DFT results

With DFT-PBEsol, we obtain for Cl8K2Mg2Pd (space group C2/m, no. 12) an enthalpy of formation of -1.60 eV atom⁻¹.